{"compound": "surface of dried amorphous SiO2, with exposed Si atoms under strain and 1.4 free OH per square nanometre", "system": "C atom (bonded to 3 H and N; one of 2 alike) of intact adsorbed SiMe3(NMe2), surface concentration Γ = 0.69 nm⁻²", "method": "r2SCAN ΔSCF on r2SCAN+rVV10 geometries", "remark": "not checked against measurements; one small patch, and a learned potential made the glass; the surface is metastable, as it has a lower form", "core-level C 1s binding-energy shift (relative to C bonded to 3 H and N in gaseous SiMe3(NMe2)) [eV]": 0.77, "initial-state part of the C 1s shift (relative to C bonded to 3 H and N in gaseous SiMe3(NMe2)) [eV]": 1.60, "final-state (screening) part of the C 1s shift (relative to C bonded to 3 H and N in gaseous SiMe3(NMe2)) [eV]": -0.83}